Calculated properties

Si dangling bond (backed by two C and one N) with an added O near the nitrided SiO2/4H-SiC(11-20) interface, d = 0.7 Å into 4H-SiC from interface 2; HISS (remark: one site in one model; a lower structure may be missing; the same calculation in HSE06 missed its lab check); transition level above valence band of 4H-SiC (0/-1): 1.09 eV